| Formula | Symmetry | Case | Method | Result |
|---|---|---|---|---|
| orthorhombic Ni<sub>2</sub>GeSi | Pmc2<sub>1</sub> | +3% biaxial strain in the (001) plane, other dimensions held | PBEsol | mean NN distance 2.319 angstrom; shortest Ni nearest-neighbour distance 2.293 angstrom; first-shell Ni bond distance (max.) 2.846 angstrom |
| rhombohedral PbSiAs<sub>2</sub> | R3m | - | LDA | lowest ω<sub>opt</sub>(Γ) (< 0 if imaginary) 34.11 1/cm |
| rhombohedral GeSi<sub>13</sub> | R3m | - | MACE-MPA-0 (machine-learned potential) | cell volume per atom 21 Å³/atom |
| trigonal Al<sub>2</sub>GaInSb<sub>4</sub> | P3m1 | -3% biaxial strain in the (0001) plane | HSE06 | calculated energy gap 0.7 eV |